Calculated properties

Crystal  Space group  System  Method  Remark  Result
C8H18As2O4  C2/m  external pressure of 1 GPa  r2SCAN+D4  doubtful  directional harmonic mean hole mass ⟨1/mh*⟩⁻¹ 3.550 mₑ
Zr2Ni4ZnAl  P-3m1  -  SevenNet-0 (machine-learned potential)  -  B0 152 GPa
CaGe3Te4  Pm  -  GW (G₀W₀@r2SCAN)  -  computed minimum direct band gap 0.829 eV; median of the energy distribution of optical transitions 2.378 eV
KYHfTiO6  F-43m  -  HSE06 hybrid DFT  -  cell volume per atom 12.5 Å^3/atom